Simulation summary

Formula & Symmetry & Method & Remark & Formation energy referenced to the I4/m phases of Sr4CaO5 and Ba4CaO5 [meV atom⁻¹] \\
\hline
monoclinic Ba2Sr2CaO5 & Cm & SevenNet-l3i5 (machine-learned potential) & doubtful: the cell and its end members may not have kept one structure & 26.52 \\